Computed values

| compound | symmetry | experiment | theory | formation energy from the elements [eV atom⁻¹] |
|---|---|---|---|---|
| In4S4Sn | Pa-3 | - | r2SCAN+rVV10 | -0.65 |
| AlB2-type zirconium diboride | - | formation enthalpy -322.6 kJ/mol (single crystal, 298.15 K, recommended value) | DFT (r2SCAN) | -1.07 |
| Zr5FeSn2 | I4/mcm | - | r2SCAN+rVV10 | -0.45 |
| Cs2Pt (cesium platinide) | P4/nmm | - | r2SCAN+rVV10 | -0.07 |